Na5Li3 (Im-3m), Bi substituting for Na (next to 8 Na), 1 in 20; r²SCAN; average bond length at the dopant site (8 nearest neighbors): 3.267 Å
orthorhombic yttrium nickelate perovskite, Pd substituting for Y, sublattice concentration 1/8; r²SCAN (remark: doubtful: the result may have an error that comes from the set-up or the analysis); average bond length at the dopant site (8 nearest neighbors): 2.340 Å